Computed values

CrB-type vanadium monoboride (Cmcm, no. 63), (001) top surface, current in that plane and perpendicular to [100], single crystal with fully diffuse surfaces
functional: r2SCAN + a Boltzmann size-effect model
remark: not checked against measurements; its bulk resistivity comes from a calculation that missed its lab check
295 K resistivity of a square nanowire, 5 nm × 5 nm cross-section: 29.7 uOhm cm
295 K resistivity of a square nanowire, 10 nm × 10 nm cross-section: 19.2 uOhm cm
295 K resistivity of a square nanowire, 20 nm × 20 nm cross-section: 13.8 uOhm cm

alpha-Al2O3 (R-3c), Br on O's site, in its lowest form at each charge
functional: DD-r2SCAN
remark: not checked against measurements
relaxation volume of the defect with charge +1, electron chemical potential at the VBM: 16.0 Å3
relaxation volume at charge +1, Fermi level at the bottom of the conduction band: 24.1 Å3
formation energy shift per percent of tensile biaxial (001) strain, q = +1, at E_F = E_V: -338 meV/%
lowest slope of formation energy vs. tensile strain among defect orientations, uniaxial stress along [100], charge +1, Fermi level at the valence band maximum: -143 meV/%
upper limit over orientations of the formation energy vs. tensile strain slope, uniaxial stress along [100], charge +1, Fermi energy at the valence band edge: -107 meV/%

the reaction N2O* → N2* + O* on Rh(111)
functional: optB88-vdW//rev-vdW-DF2
remark: not checked against measurements
ΔE_r (each adsorbed species calculated separately): -2.65 eV

CrB-type zirconium monosilicide, r2SCAN structure, axes c < a < b
functional: HSE06 + Boltzmann transport with a constant mean free path
remark: the same calculation in r2SCAN missed its lab check
Hall carrier density at 295 K from the absolute value of the average Hall coefficient: 0.580 ×10²² cm⁻³
Hall mobility μ_H at 295 K per nanometer of mean free path: 4.51 cm² V⁻¹ s⁻¹

α-cristobalite SiO2(101) with 4.9 single silanols per nm², O atom (in Cl3H2Hf2O3; bonded to H and 2 Hf) of the adsorbed product of the step Hf-O-H* + HfCl4 → Hf-O-HfCl3* + HCl (earlier: HfCl4 binds at O-H and loses Cl as HCl, then H2O replaces the grafted group's Cl with OH, releasing HCl (three times)), coverage 0.61 per nm²
functional: r2SCAN ΔSCF on r2SCAN+rVV10 geometries
remark: its lab check passed, but had no case like this; the product may have lower forms
O 1s XPS peak position on a binding-energy scale zeroed at the adsorbate-free surface's vacuum level and calibrated with one measured line: 538.54 eV
ΔBE(O 1s) vs. the substrate peak: 0.57 eV
O 1s CLS in the initial-state approximation, relative to the substrate peak: 0.70 eV
final-state contribution to the O 1s core-level shift relative to the substrate peak: -0.13 eV

bare Mo(110) substrate, ordered monolayer of the phosphonic acid C11H25O4P (R-PO(OH)2 → RPO3H* + ½ H2, R = 11-hydroxyundecyl)
functional: BEEF-vdW on rev-vdW-DF2 geometries
remark: not checked against measurements; a small difference, which magnifies errors
reaction energy ΔE_r per molecule inserted into the monolayer (from 3.58 to 4.09 molecules/nm², negative if downhill): -3.1 eV
reaction energy ΔE_r per molecule inserted into the monolayer (from 4.09 to 4.77 molecules/nm², negative if downhill): -4.1 eV

wurtzite AlN with Y on 16.7% of the cation sites, (0001) film at -2% biaxial strain, one quasi-random Al40Y8N48 cell, uniform polarization reversal through the layered hexagonal structure
functional: r²SCAN
remark: not checked against measurements
polarization reversal barrier: 532.2 meV per formula unit
relative energy of the reversed state (initial state = 0, dopants not redistributed): 7.2 meV per formula unit

amorphous Si4O5N2 with one added Ru atom, charge +3, mean over cells' lowest sites
functional: r²SCAN
remark: a learned potential made the glass
Bader charge of Ru: 1.24 e
total spin moment M_tot: 2 μB